First-principles data

amorphous Ga2O3, reaction Ga-O + HF → Ga-F + H-O of one molecule with one Ga-O bond, at one 1.9 Å bond picked as typical, with the attacked Ga bonded to 4 O, and the leaving O to 3 Ga at angles of 101° and 137° to the bond, in the product by r2SCAN+rVV10 (remark: a learned potential made the glass; other bonds change too; the molecule falls apart with no barrier) -> Bader effective charge of the Ga being attacked 1.96 e, Bader effective charge of the departing O atom -1.32 e, net atomic charge of the molecule's F from Bader analysis -0.79 e, Bader charge on the transferred H atom 0.65 e